Calculated properties

With r²SCAN, we obtain for Bi on Si's site at the 90° Shockley partial in Si in Fd-3m (Burgers vector 1/6⟨112⟩, line along ⟨110⟩, glide plane (111), core structure: glide set, with the double-period reconstruction, one defect per 15.4 Å of line) a shortest interatomic distance to Bi at the core in charge state +1 of 2.65 angstrom, a q_Löwdin(Bi) at the dislocation core, defect charge q = +1 of 0.28 e, a separation between the most favourable binding site and the centre of the dislocation core in charge state +1 of 4.1 angstrom and a Voronoi excess volume, before segregation, of its most favourable core site at charge +1 of 6.6 %.

Calculations on an interstitial Bi solute atom in organically modified silicate glass (SiCOH) with two methyl groups to every three Si (q = +2, average of the lowest-energy sites of the cells) with r²SCAN (remark: this method missed its lab check; the glass is a bond-switching model) yield a nearest-neighbor distance of Bi of 2.38 angstrom.